Simulation summary

gas-phase reaction Hf(MeCp)2(CH3)2 + SiF(OH)(OSiH3)2 → Hf(OSiF(OSiH3)2)(MeCp)(CH3)2 + MeCpH, second reactant: a molecular model of a silanol beside a fluoride; surface modeled: silica; MeCpH: 1-methylcyclopentadiene
functional: PBE0-D3(BJ)//ωB97X-D3(BJ)
remark: not checked against measurements
reaction enthalpy at 298 K: -18.4 kJ/mol

gas-phase oxidative addition Rh(C2H4)Cp + H2S → RhH(C2H4)Cp(SH)
functional: ωB97M-V//ωB97X-D3(BJ)
remark: this method missed its lab check on transition metals' reaction enthalpies
reaction enthalpy at 298 K: -113.6 kJ/mol
Gibbs energy of reaction at 100 °C and 1 bar: -56.0 kJ/mol
Gibbs energy of reaction at 200 °C and 1 bar: -40.4 kJ/mol
Gibbs energy of reaction at 300 °C and 1 bar: -25.1 kJ/mol
Gibbs energy of reaction at 400 °C and 1 bar: -9.8 kJ/mol

gas-phase protolysis MoO2(acac)2 + N2H4 → MoO2(NH2NH)(acac) + Hacac, Hacac: acetylacetone (enol), acac: acetylacetonate
functional: PBE0-D3(BJ)//ωB97X-D3(BJ)
remark: the same calculation in ωB97M-V missed its lab check on transition metals' reaction enthalpies
reaction enthalpy at 298 K: 39.8 kJ/mol

gas-phase abstraction from the antimony complex Sb(N(CH3)2)3 by NH2, yielding Sb(CH3NCH2)(N(CH3)2)2 and NH3
functional: ωB97M-V//ωB97X-D3(BJ)
reaction enthalpy at 298 K: -72.5 kJ/mol
Gibbs energy of reaction at 100 °C and 1 bar: -77.3 kJ/mol
Gibbs energy of reaction at 200 °C and 1 bar: -78.7 kJ/mol
Gibbs energy of reaction at 300 °C and 1 bar: -80.2 kJ/mol
Gibbs energy of reaction at 400 °C and 1 bar: -81.7 kJ/mol

gas-phase protolysis Cu(hfac)(vtms) + CH3OH → Cu(CH3O)(vtms) + Hhfac, Hhfac: hexafluoroacetylacetone (enol), hfac: hexafluoroacetylacetonate, vtms: vinyltrimethylsilane, SiC5H12
functional: ωB97M-V//ωB97X-D3(BJ)
remark: this method missed its lab check on transition metals' reaction enthalpies
reaction enthalpy at 298 K: 140.2 kJ/mol
Gibbs energy of reaction at 100 °C and 1 bar: 128.6 kJ/mol
Gibbs energy of reaction at 200 °C and 1 bar: 125.3 kJ/mol
Gibbs energy of reaction at 300 °C and 1 bar: 122.0 kJ/mol
Gibbs energy of reaction at 400 °C and 1 bar: 118.7 kJ/mol

protonolysis reaction SiI3OCH3(g) + HI(g) → SiI4(g) + CH3OH(g)
functional: CCSD(T)//ωB97X-D3(BJ)
reaction enthalpy at 298 K: 40.6 kJ/mol

vapor-phase conversion of CuI and SiH(CH3)3 into CuH and SiI(CH3)3 by exchange of ligands
functional: CCSD(T)//ωB97X-D3(BJ)
remark: not checked against measurements
reaction enthalpy at 298 K: 61.5 kJ/mol

protonolysis reaction Rh(OH)Cl2(g) + H2O(g) → Rh(OH)2Cl(g) + HCl(g)
functional: PW6B95-D3(BJ)//ωB97X-D3(BJ)
remark: the same calculation in ωB97M-V missed its lab check on transition metals' reaction enthalpies; a ground state's spin is unsure
reaction enthalpy at 298 K: 47.2 kJ/mol

gas-phase formation of Mo(SiCl3)Cl4 and SiCl4 from MoCl5 and Si2Cl6 by silylation
functional: PBE0-D3(BJ)//ωB97X-D3(BJ)
remark: not checked against measurements; an atom bridges the metal and another atom in the product
reaction enthalpy at 298 K: -38.9 kJ/mol

gas-phase HBr activation by RhCl(PF3) through oxidative addition to yield RhHBrCl(PF3)
functional: r²SCAN-D4//ωB97X-D3(BJ)
remark: the same calculation in ωB97M-V missed its lab check on transition metals' reaction enthalpies
reaction enthalpy at 298 K: -178.4 kJ/mol

WO2Cl + SiCl4 abstraction channel of the gas-phase WO2Cl2 + SiCl3 reaction
functional: PBE0-D3(BJ)//ωB97X-D3(BJ)
remark: the same calculation in ωB97M-V missed its lab check on transition metals' reaction enthalpies; strong spin-orbit coupling is left out
reaction enthalpy at 298 K: -1.7 kJ/mol

gas-phase insertion Si(CH3)3(N(CH3)2) + GeH2 → CH3GeH2Si(CH3)2N(CH3)CH3
functional: r²SCAN-D4//ωB97X-D3(BJ)
reaction enthalpy at 298 K: -167.7 kJ/mol